Simulation summary

(100) Ta2NbW5 surface in I4/mmm, 6.8 Å film | r²SCAN | electron work function: 4.80 eV
(100) Ti2TaW2Mo4 surface in C2/m, 19.1 Å film | GAM | electron work function: 4.04 eV
MgScCu2, (10-10) film, about 11 Å thick (on the ordered crystal's own axes), with Au for the outermost Cu | r²SCAN | electron work function: 3.98 eV
(110) VPd surface in P4/mmm, 5.6 Å film | GGA-PBEsol | electron work function: 4.61 eV
(010) Fe4Co3PtNi2 surface in Amm2, 3.6 Å film | HSE | electron work function: 4.31 eV
WSSe, Sb at the W position (next to 4 S and 2 Se) in a sheet, 8.33% Sb | HSE | electron work function: 5.25 eV
(100) YZnSn2 surface in P4/nmm, 4.3 Å film | HSE | electron work function: 4.17 eV
(100) CaPtPdGa2 surface in P4/nmm, 6.1 Å film | r2SCAN+SOC | electron work function: 3.76 eV
(110) NbVCo2 surface in P4/mmm, 7.8 Å film | GGA-PBEsol | electron work function: 4.41 eV
(001) Ni6AuZn5 surface in P2/m, 12.5 Å film | GGA-PBEsol (remark: doubtful: the cells may differ in a second way, such as a distortion that only some of them made, so their differences needn't come from the stated change) | electron work function: 4.77 eV
(110) MgPd2Ga surface in Fm-3m, 8.7 Å film | GGA-PBEsol | electron work function: 4.50 eV
(100) VPd2NiGe2 surface in P21/m, 12.4 Å film | HSE | electron work function: 4.64 eV